Simulation summary

Calculations on the band of the rock of CH2 bonded to C and O (the highest in wavenumber of 3 such; one mode per cell) at the reacting site after the step O-HfCl3* + glycol → O-HfCl2(OCH2CH2OH)* + HCl (earlier: HfCl4 binds at O-H and loses Cl as HCl) on α-cristobalite SiO$_{2}$(101) surface with 4.9 single silanol groups per nm² (1.6 nm² cell) with rev-vdW-DF2 (remark: not checked against measurements; the product may have lower forms) yield an integrated IR absorption intensity per cell, polarised along the surface normal of 0.1 km/mol.